DFT results

CoZnSn (Amm2)
functional: r2SCAN meta-GGA
density of states N(E) averaged over approximately E$_{F}$ ± 0.4 eV: 0.588 states/eV per atom

CuMg$_{2}$Ru (#123)
functional: DFT (PBEsol)
density of states N(E) averaged over approximately E$_{F}$ ± 0.4 eV: 0.481 states/eV per atom

Al$_{2}$Pd (#225)
functional: HSE06 hybrid DFT
density of states N(E) averaged over approximately E$_{F}$ ± 0.4 eV: 0.327 states/eV per atom

CaRhGeN (P4/nmm)
functional: DFT-LDA
density of states N(E) averaged over approximately E$_{F}$ ± 0.4 eV: 0.245 states/eV per atom